With r2SCAN+rVV10, we obtain for tricarbonyl(trimethylenemethane)ruthenium adsorbed on a full inhibitor layer of (dimethylamino)trimethylsilane (bound by SiMe3(NMe2) + H* → SiC3H9* + C2H7N; 3.0 per nm²), less one molecule per cell, on hydroxylated m-ZrO$_2$($\bar{1}$11) with 4.5 bridging OH/nm² (1.33 nm² cell) a closest O···Zr contact, O of the molecule to Zr of the surface of 2.68 Å, a Ru height of the precursor above the pristine layer's top heavy atom of 0.7 Å and a Q$_{Bader}$(adsorbate) of -0.02 e.